At the HSE06 on r2SCAN geometries level, an O vacancy (charge +1; the missing O was bonded to 2 In, 1 Ga and 1 Zn; nearest metals Ga at 1.8 Å, Zn at 2.3 Å, In at 2.4 Å, In at 3.1 Å and Ga at 3.7 Å) in underdense amorphous InGaZnO4 of density 5.24 g/cm³ (remark: not checked against measurements; a learned potential made the glass; this form is never the stable one in HSE06) shows a square root of the second central moment of the full EPR spectrum due to In, Ga and H hyperfine interactions of 85.8 mT, a second-moment width √M2 of the full In, Ga and H ESR hyperfine envelope omitting the nucleus with the largest share of M2 of 28.3 mT and a spin participation number divided by the number of atoms in the cell (N ≈ 170) of 0.032.